Simulation summary

Calculations on Fe5GaV4 (P4/mmm) with PBEsol+DMFT yield a largest paramagnetic-state d-shell local moment at long times of 0.753 μ_B, a largest instantaneous d-shell magnetic moment of 1.872 μ_B and a quasiparticle mass renormalisation of 1.775. With r2SCAN, we obtain for AuCdKS2 (P2/c) an atomic volume of 26.2 A^3/atom. Calculations on Co8Ta2TiW (P-4m2) (at 8 GPa) with vdW-DF yield a density of electronic states g(E) within roughly 0.4 eV on either side of the Fermi level of 1.499 states/eV per atom, a degree of spin polarisation around E_F of -11.41 % and a largest atomic spin magnetic moment of 0.411 μ_B. Calculations on CdHg2O3 (Cmc21) with SevenNet-l3i5 (machine-learned potential) yield a lowest optical-branch frequency at the BZ center (negative for an imaginary mode) of 36.63 cm^-1.